Computed values

| Formula | Space group | Case | Theory | Remark | Result |
|---|---|---|---|---|---|
| Ge$_{24}$MoNaSn$_6$Te$_{32}$ (001) surface | Cm | - | r2SCAN+rVV10 | - | surface energy 0.37 J/m² |
| AsFeO$_4$ | P3$_1$21 | element: Li | r2SCAN+U | - | capacity on filling it with Li 133 mAh/g |
| Co2GeSe | Pmn21 | (011) surface | r2SCAN+rVV10 | - | surface energy 1.20 J/m² |
| Ba$_3$O$_7$Si$_2$ | C2/c | - | DFT-HSE06 | - | calculated band gap 5.88 eV |
| HfW2B3 | Cmcm | - | DFT-r2SCAN | - | magnetic moment 0.00 μB per atom |
| SrMgSi4O10 | P4/ncc | - | DFT-r2SCAN | no self-trapped carrier was found | electron self-trapping energy 0.00 eV |
| CsAg3I4 | C2/m | - | r2SCAN+rVV10 | - | density 5.47 g/cm³; cohesive energy 2.66 eV/atom |
| Hf2Zr3Ge5 | Cmcm | - | DFT-r2SCAN | - | magnetic moment 0.00 μB per atom |
| F$_4$InO$_2$Sb | P2$_1$/c | - | DFT-HSE06 | - | calculated least direct gap 3.14 eV; calculated band gap with spin-orbit coupling 3.12 eV |
| MoSi$_2$TiZr$_2$ | P$\bar{4}$m2 | - | DFT-r2SCAN | - | magnetic moment 0.00 μB per atom |
| Al$_3$Ir$_8$Li$_3$Sn$_5$Ta$_8$ (11$\bar{2}$) surface | Cm | - | DFT-r2SCAN | may be polar | surface energy 2.29 J/m² |
| Ca$_2$Cu$_9$O$_{36}$Ru$_4$Ti$_8$ | Immm | - | DFT-r2SCAN | - | formation energy -2.07 eV per atom |
| Mg3ZnO4 | Pmmm | - | DFT-r2SCAN | - | density 4.47 g/cm³; energy above competing phases 23 meV/atom; cohesive energy 4.86 eV/atom |
| Ni21B6Sb2 | Fm-3m | - | DFT-r2SCAN | - | density 8.86 g/cm³; energy above competing phases -7 meV/atom; cohesive energy 5.07 eV/atom; states at Fermi level 0.61 per eV per atom |
| CsO$_6$PaTe | Imma | - | DFT-r2SCAN | - | magnetic moment 0.00 μB per atom |
| LaPt | I4$_1$/amd | - | DFT-r2SCAN | - | density 10.93 g/cm³; energy above competing phases 18 meV/atom; cohesive energy 6.06 eV/atom; states at Fermi level 0.68 per eV per atom |